Calculated properties

Compound & Symmetry & Functional & Remark & ΔE_f [eV/atom] \\
\hline
Mg2Hg2ZnS5 & No. 160 & PET-OMat-S (machine-learned potential) & - & -0.8 \\
Sr6GeO8 & No. 225 & r²SCAN+rVV10 & doubtful: it includes the strain energy of another functional's geometry & -2.8 \\
In2Au4SbBi & No. 69 & rMS-RPBEl & doubtful: it includes the strain energy of another functional's geometry & -0.1 \\
HfOs4Pt & F-43m & HSE06 & - & 0.2 \\
BaNb2O6 & Pbam & r2SCAN & - & -3.1 \\
ordered Rh3As0.5P1.5 & No. 42 & vdW-DF-cx & doubtful: it includes the strain energy of another functional's geometry & -0.6 \\
vacancy-ordered double perovskite cesium hexachlorotellurate & No. 225 & PET-MAD-S 1.6 (machine-learned potential) & - & -1.6 \\
AuIn3 & No. 25 & SCAN+rVV10 & doubtful: it includes the strain energy of another functional's geometry & 0.0 \\
InBiSbTe & No. 2 & HSE06 & doubtful: it includes the strain energy of another functional's geometry & -0.1 \\
CaBi2O6 & No. 162 & BLYP+D3(BJ) & doubtful: it relaxed to a cell whose proportions differ from the given one's by over 8% & -1.4 \\
Li2TlAsBr6 & No. 148 & HSE06 & - & -1.1 \\
TiWO5 & Amm2 & SCAN & doubtful: it includes the strain energy of another functional's geometry & -2.6 \\
Ga4NP2As & No. 160 & LDA & doubtful: it includes the strain energy of another functional's geometry & -0.3 \\
Ba2CuSe3 & No. 71 & HSE06 & - & -1.5 \\
Mg3Cu2In & No. 123 & LDA & - & -0.1 \\
LuScCu4O8 & No. 82 & HSE06 & - & -1.6 \\